Simulation summary

PET-OMAD-S (machine-learned potential) predicts that In4N2PAs (space group I-4) has a lowest optical-branch frequency at the BZ center (negative for an imaginary mode) of 72.82 cm^-1.
DFT-r2SCAN predicts that Cu2GeTe3 (space group P31m) has a density of electronic states g(E) within roughly 0.4 eV on either side of the Fermi level of 0.454 states/eV per atom.
DFT-r2SCAN gives Ge5S2Se2Te (space group R3m) (remark: without LO-TO splitting) a highest Γ-point phonon frequency of 265 cm^-1.
HSEsol predicts that AuPtIrMn (space group Pmmm) has a magnetic moment per atom of 0.00 μB/atom.
DFT-r2SCAN predicts that SnIn2CdO6 (space group R3) (+1.5% uniaxial deformation along [1-100]) has a low-frequency dielectric constant of 12.3.
DFT-PBEsol predicts that B4PAsSb2 (space group Pmm2) (at 6 GPa) (remark: doubtful: the smearing may have much effect on the result) has a lowest optical-branch frequency at the BZ center (negative for an imaginary mode) of 108.1 cm^-1.
DFT-PBEsol predicts that Zr3TaC2N2 (space group R-3m) (+3% biaxial strain in the (0001) plane) has a lowest optical-branch frequency at the BZ center (negative for an imaginary mode) of 109.7 cm^-1.
DFT-r2SCAN gives GaMnGe (space group P4/nmm) (biaxially strained by -3.6% in the (100) plane, cell otherwise fixed) a density of electronic states g(E) within roughly 0.2 eV on either side of the Fermi level of 0.476 states/eV per atom, a spin polarization around the Fermi energy of 13.35 %, a maximum site-projected spin moment of 2.841 μ_B, an elastic strain energy of 23.94 meV per atom and an average in-plane normal stress (+ tensile, − compressive) of -7.434 GPa. In experiments on unstrained GaMnGe (Cu2Sb type, P4/nmm), the ordered moment is 1.66 μB (for Mn, M(I) site).
DFT-PBEsol predicts that NbFePbSrO6 (space group F-43m) (remark: not the ground state; doubtful: two programs disagree under PBEsol) has a cell volume per atom of 12.5 Å³ per atom.
DFT-r2SCAN gives Li2SiF6 (lithium silicofluoride) (space group P-31m) a calculated band gap Eg of 9.75 eV.
rSCAN predicts that MgLiAs (space group F-43m) has a cell volume per atom of 19.6 Å³ per atom.
DFT-PBEsol gives Ba3PCl3 (space group Pm-3m) a calculated band gap Eg of 0.80 eV.